Computed values

Zn(C$_{2}$H$_{5}$)$_{2}$(ads) on Pt(111) by rev-vdW-DF2 (remark: some starts fell apart, so it may be short-lived) → minimum bond length from adsorbed-species zinc to surface platinum 2.50 Å, maximum Zn-C bond length within the adsorbate 2.07 Å, C–C bond length in the adsorbate 1.51 Å